According to LDA, Ca2RuZn6 [P-3m1] has a N(E) within ~0.2 eV of E_F of 0.388 states/eV per atom.
According to PBEsol, ordered W0.4Mo0.6 [I4/mmm] has a N(E) within ~0.2 eV of E_F of 0.549 states/eV per atom, a free-carrier plasma energy averaged over all directions of 8.044 eV, a basal-plane Drude plasma energy ħω_p of 8.083 eV, a c-axis unscreened plasma energy of 7.967 eV, an orientationally averaged ρλ figure of merit of 6.839 10⁻¹⁶ Ω m² and an ab-plane ρ × λ of 6.779 10⁻¹⁶ Ω m².
According to MGGAC, Ru3Rh2Ag [P3m1] has a N(E) within ~0.2 eV of E_F of 1.063 states/eV per atom.
At the HSE12 level, Ti2AgAl3 [Cmmm] shows a N(E) within ~0.2 eV of E_F of 0.230 states/eV per atom, a G_H of 77.41 GPa, a VRH Young's modulus of 190.9 GPa, a Poisson's ratio (Voigt–Reuss–Hill average) of 0.233, a polycrystalline longitudinal sound velocity of 6.724 km s⁻¹ and a transverse acoustic velocity v_T in polycrystalline form of 3.968 km s⁻¹.
At the r2SCAN level, ordered Hg0.5Zn0.5SnBi2 [I-4] shows a N(E) within ~0.2 eV of E_F of 0.095 states/eV per atom.
According to HISS, In3B2NAs4 [R3m] has a N(E) within ~0.2 eV of E_F of 0.049 states/eV per atom.
At the HSE06 level, Co2SiGe2 [P-3m1] shows a N(E) within ~0.2 eV of E_F of 0.281 states/eV per atom.
According to LDA, MnCuF6 [R-3] (remark: not the ground state; doubtful: the cell isn't fully relaxed) has a N(E) within ~0.2 eV of E_F of 0.702 states/eV per atom, a spin polarization near E_F of -35.45 % and a highest spin moment of any atom of 2.554 μ_B.
At the PBEsol level, Nb2Zn [I4/mmm] shows a N(E) within ~0.2 eV of E_F of 0.849 states/eV per atom, an average electron speed at the Fermi level of 2.903 10⁵ m/s, a G_H of 67.58 GPa, a VRH Young's modulus of 178.6 GPa, an elastic constant C11 of 228.2 GPa and an elastic constant C12 of 158.6 GPa.
At the r2SCAN level, Ti2AlN [P63/mmc] (-1% biaxial strain in the (0001) plane) shows a N(E) within ~0.2 eV of E_F of 0.448 states/eV per atom, an E_strain of 3.009 meV/atom and a mean in-plane stress (negative in compression) of -3.723 GPa.
According to r2SCAN, Mo2Si2C [P63/mmc] (at the lattice parameters of Mo2Ga2C) has a N(E) within ~0.2 eV of E_F of 0.632 states/eV per atom.
According to LDA, C15 TaCr2 (ε_[111] = +2%, uniaxial) has a N(E) within ~0.2 eV of E_F of 1.061 states/eV per atom.
At the WC level, Mg2AuAg [Fm-3m] (I4/mmm symmetry prior to optimization) shows a N(E) within ~0.2 eV of E_F of 0.277 states/eV per atom and an average electron speed at the Fermi level of 12.45 10⁵ m/s.
At the rev-vdW-DF2 level, CaRh3Ga2 [P6/mmm] (at the lattice parameters of LaRh3Ga2) (remark: doubtful) shows a N(E) within ~0.2 eV of E_F of 0.552 states/eV per atom.
At the PBEsol level, RuPdAlGa [Pmmm] (on the lattice of RuPdZnGa) shows a N(E) within ~0.2 eV of E_F of 0.296 states/eV per atom, an average electron speed at the Fermi level of 5.494 10⁵ m/s, a free-carrier plasma energy averaged over all directions of 4.855 eV and an orientationally averaged ρλ figure of merit of 16.38 10⁻¹⁶ Ω m².
At the r2SCAN level, AgZrZnSn [Pmmm] (on the lattice of MgZrZnSn) shows a N(E) within ~0.2 eV of E_F of 0.339 states/eV per atom, an average electron speed at the Fermi level of 6.582 10⁵ m/s, a free-carrier plasma energy averaged over all directions of 4.719 eV and an orientationally averaged ρλ figure of merit of 16.26 10⁻¹⁶ Ω m².